First-principles data

diamond-cubic Ge, As_i center, net charge -1 per defect, number density 1 x 10^20/cm^3, scattering by free charge carriers excluded / PBEsol (partly with r²SCAN force constants) + T-matrix and Boltzmann transport (remark: the same calculation in r2SCAN missed its lab check on dopants that give free carriers; from a small supercell, whose images affect the defect strongly; the host's gap nearly or wholly closes in this functional) / reduction in lattice thermal conductivity at 300 K 52 % / defect contribution to the thermal resistivity at 300 K 22 m K/kW
α-Ga2O3, In_Ga center, direction-averaged, at a neutral defect density of 1e20 cm^-3 / r²SCAN + T-matrix and Boltzmann transport (remark: this method missed its lab check) / reduction in lattice thermal conductivity at 300 K 5.3 % / defect contribution to the thermal resistivity at 300 K 3.4 m K/kW
wurtzite AlN [P63mc], Be on Al's site, charge -1, no free-carrier scattering, 1e20 defects/cm³, averaged over directions / PBEsol (partly with r²SCAN force constants) + T-matrix and Boltzmann transport (remark: the same calculation in r2SCAN missed its lab check on dopants that give free carriers; the defect's scattering is probably a little low) / reduction in lattice thermal conductivity at 300 K 24 % / defect contribution to the thermal resistivity at 300 K 0.99 m K/kW
zinc-blende boron nitride, substitutional zinc on the boron site, q = +1, S = 2/2, without phonon–carrier scattering, n$_{def}$ = 1×10²⁰ cm⁻³ / PBEsol (partly with r²SCAN force constants) + T-matrix and Boltzmann transport (remark: the same calculation in r2SCAN missed its lab check on dopants that give free carriers; the defect's scattering is probably a little low; leaves out scattering by the defect's spin or reorientation; rough, as its spin state depends on the k-points) / reduction in lattice thermal conductivity at 300 K 64 % / defect contribution to the thermal resistivity at 300 K 2.1 m K/kW
alpha-Al2O3, Er_Al center, direction-averaged, at a neutral defect density of 1e20 cm^-3 / PBEsol (partly with r²SCAN force constants) + T-matrix and Boltzmann transport (remark: the same calculation in r2SCAN missed its lab check; may not be converged in the phonon mesh) / reduction in lattice thermal conductivity at 300 K 33 % / defect contribution to the thermal resistivity at 300 K 13 m K/kW
3C-SiC, Al_i center, net charge +3 per defect, number density 1 x 10^20/cm^3, scattering by free charge carriers excluded / HSE06 (partly with r²SCAN force constants) + T-matrix and Boltzmann transport (remark: the same calculation in r2SCAN missed its lab check on dopants that give free carriers; the defect's scattering is probably a little low; may not be converged in the phonon mesh) / reduction in lattice thermal conductivity at 300 K 45 % / defect contribution to the thermal resistivity at 300 K 1.5 m K/kW
cubic BP, Sb_P center, neutral, defect concentration 1 × 10²⁰ cm⁻³ / r²SCAN + T-matrix and Boltzmann transport (remark: this method missed its lab check) / reduction in lattice thermal conductivity at 300 K 68 % / defect contribution to the thermal resistivity at 300 K 4.5 m K/kW
cubic diamond (C), Al_i center, q = +2, S = 1/2, n_def = 1 × 10²⁰ cm⁻³, no scattering by free electrons or holes / r²SCAN + T-matrix and Boltzmann transport (remark: this method missed its lab check on dopants that give free carriers; leaves out scattering by the defect's spin or reorientation) / reduction in lattice thermal conductivity at 300 K 76 % / defect contribution to the thermal resistivity at 300 K 1.4 m K/kW
AlSb [#216], Ni_i center, neutral, defect concentration 1 × 10²⁰ cm⁻³ / r²SCAN + T-matrix and Boltzmann transport (remark: this method missed its lab check) / reduction in lattice thermal conductivity at 300 K 55 % / defect contribution to the thermal resistivity at 300 K 19 m K/kW
wurtzite GaN [P63mc], Ge on Ga's site, charge +1, no free-carrier scattering, 1e20 defects/cm³, averaged over directions / PBEsol (partly with r²SCAN force constants) + T-matrix and Boltzmann transport (remark: the same calculation in r2SCAN missed its lab check on dopants that give free carriers; the defect's scattering is probably a little low) / reduction in lattice thermal conductivity at 300 K 10 % / defect contribution to the thermal resistivity at 300 K 0.52 m K/kW
diamond cubic Si, Ni_i center, neutral, defect concentration 1 × 10²⁰ cm⁻³ / r²SCAN + T-matrix and Boltzmann transport (remark: this method missed its lab check; rough, as an atom is too loosely held to be harmonic) / reduction in lattice thermal conductivity at 300 K 53 % / defect contribution to the thermal resistivity at 300 K 6.8 m K/kW
zinc-blende InAs [F-43m], S on As's site, charge +1, no free-carrier scattering, 1e20 defects/cm³ / PBEsol (partly with r²SCAN force constants) + T-matrix and Boltzmann transport (remark: the same calculation in r2SCAN missed its lab check on dopants that give free carriers; the defect's scattering is probably a little low; the host's gap nearly or wholly closes in this functional) / reduction in lattice thermal conductivity at 300 K 16 % / defect contribution to the thermal resistivity at 300 K 9.0 m K/kW